Simulation summary

HSE06 run on polar orthorhombic HfO2 (No. 29), Al–Ti defect pair (AlHf–TiHf), charge 0, spin 1/2, about C1 symmetry, nucleus: Hf with 7 O at 2.06 to 2.32 Å, 3.54 Å from the atom with the most spin (remark: a lower, rearranged state exists; the electron may be partly the host's own; the isotropic part lacks core polarization) finished: isotropic hyperfine coupling constant of ¹⁷⁷Hf = -4.43 MHz, axial part (A∥ − A_iso)/2 of the ¹⁷⁷Hf hyperfine tensor = 0.28 MHz
HSE06 run on ordered Hf0.5Zr0.5O2 (No. 7), Al–Al defect pair (AlZr–AlZr), polar orthorhombic phase, Hf and Zr in alternate (001) planes, charge -1, spin 1/2, about C1 symmetry, nucleus: Hf with 7 O at 2.03 to 2.32 Å, 2.21 Å from the atom with the most spin (remark: this charge is never the stable one; the isotropic part lacks core polarization) finished: isotropic hyperfine coupling constant of ¹⁷⁷Hf = -11.7 MHz, axial part (A∥ − A_iso)/2 of the ¹⁷⁷Hf hyperfine tensor = -0.39 MHz
HSE06 run on hafnon (HfSiO4), La–P defect pair (LaHf–PSi), charge -1, spin 1/2, about C1 symmetry, nucleus: Hf with 8 O at 2.11 to 2.27 Å, 3.68 Å from the atom with the most spin (remark: this charge is never the stable one; the isotropic part lacks core polarization) finished: isotropic hyperfine coupling constant of ¹⁷⁷Hf = 6.70 MHz, axial part (A∥ − A_iso)/2 of the ¹⁷⁷Hf hyperfine tensor = 0.52 MHz